First-principles data

Task: estimate the r2SCAN0 result for NaAgGa2Te4 (I-4).
Answer: theoretical band gap 2.54 eV

Q: What does SCAN+rVV10 give for Li2UN2 (P-3m1)?
A: The density of states within about 0.2 eV of the Fermi level is 0.841 states/eV per atom, the spin polarisation near the Fermi level is 99.56 % and the largest spin moment on one atom is 1.958 μB.

Task: estimate the HSE06 result for ScGe2 (scandium germanide) (Cmcm) (remark: doubtful).
Answer: density of states within about 0.4 eV of the Fermi level 0.305 states/eV per atom

Task: estimate the HSE06 result for Fe at the Sn position in Ti-Sn compound Ti5Sn3 (P63/mcm) (1 of 12 replaced).
Answer: density of states within about 0.4 eV of the Fermi level 0.524 states/eV per atom

Task: estimate the GGA-PBEsol result for the Mg-Ir compound MgIr4 (I4/m) (remark: without LO-TO splitting).
Answer: highest zone-center phonon 341 cm⁻¹

Task: estimate the HSE06 result for a neutral Pd-on-Mg antisite in Mg-Pd-In compound MgPd4In3 (I4/mmm) (32-atom host supercell).
Answer: density of states within about 0.4 eV of the Fermi level 0.290 states/eV per atom

Q: What does HSE06 give for Sc2Te3 (scandium telluride) (R-3)?
A: The electron effective mass is 0.59 electron masses.

Task: estimate the optPBE-vdW result for the Ba-Cu-Sn compound BaCuSn (P63/mmc).
Answer: density of states within about 0.4 eV of the Fermi level 0.725 states/eV per atom

Task: estimate the HSE06 result for a (11-20) film of CdInPSe (about 8 Å thick (on the ordered crystal's own axes)).
Answer: theoretical smallest direct gap 2.142 eV

Q: What does r²SCAN give for S at the Se position in Y4AsP2Se (P2/m) (1 of 4 replaced)?
A: The substitution energy is -0.38 eV.

Task: estimate the PET-OMAD-S (machine-learned potential) result for Hf at the Ti position in Ti-Ir-Co compound TiIrCo2 (P4/mmm) (1 of 8 replaced).
Answer: substitution energy 0.22 eV

Task: estimate the r2SCAN+D3(BJ)-ATM result for a (10-11) slab of ilmenite-type SnZnO3 (thickness t = 4.4 Å).
Answer: ionization energy 6.99 eV

Task: estimate the N12 result for a neutral Au-site vacancy (site 2 of 2) in AuTlSb (gold thallium antimonide) (Pna21) (24-atom host supercell).
Answer: density of states within about 0.4 eV of the Fermi level 0.370 states/eV per atom

Task: estimate the HSE06 result for Y at the Sn position in L12 SnPt3 (Pm-3m) (1 of 8 replaced).
Answer: density of states within about 0.4 eV of the Fermi level 0.292 states/eV per atom

Q: What does r²SCAN give for a neutral Pt-on-Cu antisite (site 1 of 3) in Pt-Cu compound Pt5Cu3 (P1) (24-atom host supercell)?
A: The density of states within about 0.4 eV of the Fermi level is 0.889 states/eV per atom.

Task: estimate the HSE06 result for YNiF5 (yttrium nickel fluoride) (C2/c) (remark: not the ground state).
Answer: volume 14.4 Å³ per atom